{"formula": "triclinic Ag2 Ca1 F6 (011)", "sg": "P1̄", "case": "terminated by F over 2 F, from the bulk band edges", "xc": "r2SCAN+rVV10", "VBM depth below vacuum [eV]": 7.8}
{"formula": "Sr2MgRhO6", "sg": "I4/m", "case": "(110) surface, ending in Sr2O2 over O, from the bulk band edges", "xc": "HSE06", "VBM depth below vacuum [eV]": 5.2}